formula  space group  system  functional  remark  result
ZrCuGe  P4/nmm  (001) surface, 6.7 Å film  DFT-r2SCAN  -  work function 3.37 eV
Mo8 V1(110) surface  I4/mmm  d<sub>slab</sub> = 13.2 Å  DFT-HSE06  -  density of states within about 0.2 eV of the Fermi level 0.536 states/eV per atom
Pb1 S1 Se2 Sn2  I4/mmm  -  PET-OMat-S (machine-learned potential)  -  elastic constant C44 9.04 GPa; Poisson's ratio (Hill average) 0.308; longitudinal speed of sound in a polycrystal 3.437 km/s; transverse speed of sound in a polycrystal 1.810 km/s; elastic Debye temperature 199.5 K
Ca2AlBiO6  P21/c  Sb substituting for Bi, 1 in 4  DFT-HSE06  -  calculated widest gap near the Fermi level 3.383 eV; calculated gap between filled and empty levels 3.383 eV
As2 Bi1 La4 Se1  P2/m  point defect As<sub>Se</sub><sup>0</sup>, cell size N<sub>atoms</sub> = 32  vdW-DF-cx  -  density of states within about 0.4 eV of the Fermi level 0.291 states/eV per atom
Pt3 Se7 Te1 Zr1  P3m1  point defect Br<sub>Se</sub> (site 7 of 7), on 1 of 21 sublattice sites  rVV10  -  substitution energy 0.21 eV
Hg2 S3 Se2 Zn3  R3m  point defect Zn<sub>i</sub><sup>0</sup>, pure-element reservoirs, 40-atom supercell  DFT (LDA)  doubtful: it includes the strain energy of another functional's geometry  formation energy 1.69 eV
Pt3 Si4 Zr2  P2<sub>1</sub>/c  point defect Vac<sub>Si</sub><sup>0</sup> (11-fold site), cell size N<sub>atoms</sub> = 36  DFT-PBEsol  -  density of states within about 0.4 eV of the Fermi level 0.412 states/eV per atom
Co2 Ge3 La4 Si1  Cm  -  DFT-PBEsol  -  calculated band gap 0.00 eV
Ta2RuSi2  C2/m  W substituting for Ta (10-fold site), 1 in 12  DFT-PBEsol  -  density of states within about 0.4 eV of the Fermi level 0.463 states/eV per atom
Cd2 Hg2 Mg1 Te5(010) surface  Imm2  d<sub>slab</sub> = 9.2 Å  DFT-r2SCAN  -  surface energy 0.23 J/m²
Ta13Mo3  Amm2  neutral Mo vacancy (next to 1 Mo and 7 Ta), 32-atom cell, Ta-rich  r2SCAN+SOC  doubtful: it includes the strain energy of another functional's geometry  formation energy 3.10 eV